Crystal; Case; Method; Remark; Backward activation energy Ea,b (adsorbed products as reference) [eV]
α-cristobalite SiO2 cut along the (101) plane and hydroxylated to 4.9 Q³ Si–OH groups per nm²; etch step (*CH2)SiF3 + HF(g) + NH3(g) → *CH3 + NH3(g) + SiF4(g) (HF breaking the last Si-C back bond, with NH3 as the proton's relay), simulation cell of 1.63 nm²; RPBE//r2SCAN+rVV10; "r2SCAN+rVV10 missed its lab check on barriers; a barrierless path may exist; a higher saddle may lie on the way; the saddle covers only a later part of the step; the saddle covers only part of the step"; 1.72